When outward diffusion of C at the Al/Co-terminated CoAl(110) surface (1.5 C atoms/nm², from its most stable site 2.15 to 4.3 Å deep to that up to 2.15 Å deep) is calculated with rev-vdW-DF2 (remark: not checked against measurements; a whole plane shifted sideways, so it may depend on the slab's size), the overall barrier (without zero-point energy) is 0.74 eV, the zero-point correction to the barrier is -0.03 eV and the rate prefactor (300 °C) is 8.8e+12 s⁻¹.

When Ti(N(CH3)2)4 adsorbed on Si-terminated C54-TiSi2(111) precovered with 17.6 Ti per nm² (periodic surface cell of 1.82 square nanometres) is calculated with r2SCAN+rVV10//rev-vdW-DF2 (remark: the same calculation in rev-vdW-DF2 missed its lab check on clean surfaces; the program warned about an electronic state; it binds differently on the clean surface), the change in adsorption energy from the clean surface (positive if weaker) is -1.56 eV.

When polar o-ZrO2 with 3.12% of the cations replaced by Mg and 1.56% of the O sites left vacant as compensation ((001)-oriented film at 0% biaxial strain, single Zr31MgO63 special quasirandom structure) is calculated with r2SCAN+rVV10, the density is 5.911 g/cm³ and the effective polar phonon frequency is 303 cm-1.

We ran r2SCAN on O at the asymmetric 61.9° grain boundary (1 -5 5)/(-7 -1 1) (Σ17) in bcc Mo (lowest arrangement found, 5.64 solute atoms per nm²) (remark: not checked against measurements; a lower structure may exist) and found that its segregation energy from its most stable site in bulk Mo (negative if bound) (mean per solute atom) is -2.75 eV.

We ran PBE0-D3(BJ)//ωB97X-D3(BJ) on the gas-phase dissociative electron attachment e⁻ + IrMe(CO)4 → IrMe(CO)3⁻ + CO (remark: not checked against measurements) and found that its thermochemical threshold energy at 0 K is -0.32 eV.

We ran PBEsol on HSE06 geometries on Sb incorporated on the Al sublattice (Sb_Al) in α-alumina in R-3c (charge -3, spin 1/2, about C1 symmetry, nucleus: O with 4 Al at 1.82 to 2.00 Å, 3.0 Å from the atom with the most spin) (remark: this charge is never the stable one) and found that its isotropic ¹⁷O hyperfine coupling a is -104 MHz, its axial ¹⁷O hyperfine coupling b (A∥ = a + 2b) is -6.86 MHz, its quadrupole coupling eQVzz/h of ¹⁷O is 2.09 MHz and its net spin on the atom (in its Voronoi cell) is 0.081 electrons.

We ran r2SCAN on S on O's site in monoclinic ZrO2 in P21/c (on the O site with 3 Zr neighbours at a mean 2.09 Å, net spin 0 μB at charge +6 and 1 μB at charge +5, in a metastable form at charge +5) (remark: it has rearranged away from the named sites; one charge is never the lowest (negative U); an unsure charge correction; from an extrapolated curve; such barriers missed their lab check, and real ones can be far lower) and found that its classical capture barrier from the configuration-coordinate curves (electron capture at charge +6) is 0.02 eV and its Marcus capture barrier (electron capture at charge +6) is 0.01 eV.

When hydrogen interstitial defect in amorphous In-Ga-Zn oxide of metal composition In:Ga:Zn = 1:3:2 (realization no. 1 of the 168-atom cell) is calculated with HSE06 + transition-state theory with r2SCAN prefactors (remark: a learned potential made the glass; the activation energy is too high, to judge by measurements), the log10 of the defect's diffusivity in cm²/s (at 100 °C, Fermi level at the conduction band minimum, with trapping at charge -1) is -19.8, the log10 of the defect's diffusivity in cm²/s (at 200 °C, Fermi level at the conduction band minimum, with trapping at charge -1) is -15.8, the log10 of the defect's diffusivity in cm²/s (at 300 °C, Fermi level at the conduction band minimum, with trapping at charge -1) is -13.2 and the log10 of the defect's diffusivity in cm²/s (at 400 °C, Fermi level at the conduction band minimum, with trapping at charge -1) is -11.4.

When a C atom (bonded to 3 H and Si; one of 3 alike) of intact adsorbed SiMe3(NMe2) on uncovered (111) face of copper (coverage = 1.14/nm2) is calculated with RPBE ΔSCF on r2SCAN+rVV10 geometries (remark: not checked against measurements; the hole is probably overscreened in this small cell), the core-level C 1s binding-energy shift (relative to C bonded to 3 H and Si in gaseous SiMe3(NMe2), after adding the adsorbate-free surface's work function) is -0.89 eV.

When a surface O atom (bonded to Si, and to Ge of the adsorbate; 0.4 Å below the adsorbate-free surface's top heavy atom) beside the adsorbed product of the step Ge-O-H* + HfCl4 → Ge-O-HfCl3* + HCl (earlier: GeCl4 binds at O-H and loses Cl as HCl, then H2O replaces the grafted group's Cl with OH, releasing HCl (three times)) on α-cristobalite SiO2(101) with 4.9 single silanols per nm² (coverage 0.61 per nm²) is calculated with r2SCAN+rVV10 (remark: the product may have lower forms), the bond length O-Si is 1.62 Å and the bond length O-Ge (to the adsorbate) is 1.78 Å.

When [1-100] symmetric tilt grain boundary with (22-49) boundary plane in hcp Ru is calculated with PBEsol (remark: the same calculation in r2SCAN missed its lab check), the grain boundary energy is 2.360 J/m².

When an NbOI2-type monolayer of NbOI2 (relaxed from a polar start) is calculated with r2SCAN+rVV10 (remark: not checked against measurements), the valence band maximum relative to the vacuum above (at X) is -5.535 eV and the conduction band minimum relative to the vacuum above (at Γ) is -4.408 eV.

We ran r2SCAN+rVV10 on La- and F-doped o-ZrO2 (Pca2₁), La on 3.12% of cation sites and F on 1.56% of anion sites (zero stress, single Zr31LaO63F SQS, single domain, axis 1 ∥ long axis, axis 3 ∥ P (fluorite reference)) (remark: not checked against measurements) and found that its piezoelectric constant e33 is -1.73 C/m², its piezoelectric constant e31 is -1.74 C/m², its piezoelectric constant e32 is -1.86 C/m², its piezoelectric constant e15 is -0.27 C/m² and its piezoelectric constant e24 is 0.74 C/m².

When a free-standing 4.03 nm thick (111) film of Ag in Fm-3m (17 atomic layers) is calculated with RPBE on rescaled r2SCAN geometries (remark: this method missed its lab check on elements' work functions), the work function is 4.17 eV.

We ran rev-vdW-DF2 on the reaction NH* → H* + N* on Ru/Si-terminated CsCl-type RuSi(110) (remark: this method missed its lab check) and found that its activation barrier from the adsorbed reactant is 1.39 eV.

When Si on Hf's site next to interstitial O in monoclinic HfO2 in P21/c (charge -2, at a 3-fold site of O, C1 symmetry) is calculated with RPBE at r2SCAN's lattice, the mean distance from Si to 4 O neighbours (for the defect's Si) is 1.674 Å and the mean distance from O to 2 Hf neighbours (for the defect's O) is 2.067 Å.